Calculated properties

Task: estimate the HSE06@PBE result for HAlO2 (Pa-3, cubic) (initial space group Pa-3).
Answer: theoretical band-gap energy 7.33 eV